DFT results

Calculations on N_{O}–V_{In} in bixbyite In2O3 (No. 206) (charge +1, spin 1/2, on the In site with 6 O at a mean 2.19 Å, about C1 symmetry, nucleus: In with 6 O at 2.15 to 2.33 Å, 3.49 Å from the atom with the most spin) with DD-PBE0 on HSE06 geometries (remark: this charge is never the stable one; the isotropic part lacks core polarization) yield a Fermi contact hyperfine parameter a of ¹¹⁵In of 19.3 MHz and an axial component of the ¹¹⁵In hyperfine tensor, (A∥ − a_iso)/2 of 1.93 MHz. Calculations on Li_{Zn}–Zn_{Ga} in InGaZnO4 (No. 10) (Ga and Zn ordered in rows, charge -1, spin 1/2, about C1 symmetry, nucleus: In with 6 O at 2.14 to 2.25 Å, 3.11 Å from the atom with the most spin) with DD-PBE0 on HSE06 geometries (remark: the isotropic part lacks core polarization) yield a Fermi contact hyperfine parameter a of ¹¹⁵In of -20.6 MHz and an axial component of the ¹¹⁵In hyperfine tensor, (A∥ − a_iso)/2 of -0.43 MHz. Calculations on O on P's site next to interstitial H in zinc-blende InP (F-43m) (charge +1, spin 1/2, about C3v symmetry, nucleus: In with 1 H at 2.42 Å and 3 P at 2.54 Å, 2.42 Å from the atom with the most spin) with DD-PBE0 on HSE06 geometries (remark: this charge is never the stable one; the isotropic part lacks core polarization) yield a Fermi contact hyperfine parameter a of ¹¹⁵In of 1047 MHz and an axial component of the ¹¹⁵In hyperfine tensor, (A∥ − a_iso)/2 of 120 MHz. Calculations on the point defect In_{Hf} in ferroelectric orthorhombic HfO2 (charge +1, spin 1, about C1 symmetry, nucleus: In with 7 O at 2.06 to 2.44 Å, part of the defect, 2.33 Å from the atom with the most spin) with HSE06 hybrid DFT (remark: a lower, rearranged state exists; the electron may be partly the host's own; the isotropic part lacks core polarization) yield a Fermi contact hyperfine parameter a of ¹¹⁵In of -84.8 MHz and an axial component of the ¹¹⁵In hyperfine tensor, (A∥ − a_iso)/2 of 1.09 MHz. With DD-PBE0 on HSE06 geometries, we obtain for the point defect In_{Zr} in monoclinic ZrO2 (No. 14) (charge 0, spin 1/2, about C1 symmetry, nucleus: In with 6 O at 2.10 to 2.36 Å, part of the defect, 2.5 Å from the atom with the most spin) (remark: a lower, rearranged state exists; the isotropic part lacks core polarization) a Fermi contact hyperfine parameter a of ¹¹⁵In of -123 MHz and an axial component of the ¹¹⁵In hyperfine tensor, (A∥ − a_iso)/2 of 2.48 MHz. Calculations on In on Sn's site next to interstitial H in rutile SnO2 (P42/mnm) (charge +1, spin 1/2, about C1 symmetry, nucleus: In with 6 O at 2.06 to 2.31 Å, part of the defect, 2.3 Å from the atom with the most spin) with PBEsol on HSE06 geometries (remark: the isotropic part lacks core polarization) yield a Fermi contact hyperfine parameter a of ¹¹⁵In of -54.1 MHz and an axial component of the ¹¹⁵In hyperfine tensor, (A∥ − a_iso)/2 of -1.19 MHz. Calculations on In on Ga's site next to Li on Ga's site in β-Ga2O3 (C2/m) (charge -1, spin 1/2, on the Ga site with 4 O at a mean 1.84 Å and the Ga site with 6 O at a mean 2.00 Å, about C1 symmetry, nucleus: In with 6 O at 2.06 to 2.21 Å, part of the defect, 2.17 Å from the atom with the most spin) with DD-PBE0 on HSE06 geometries (remark: the isotropic part lacks core polarization) yield a Fermi contact hyperfine parameter a of ¹¹⁵In of -98.8 MHz and an axial component of the ¹¹⁵In hyperfine tensor, (A∥ − a_iso)/2 of -3.25 MHz.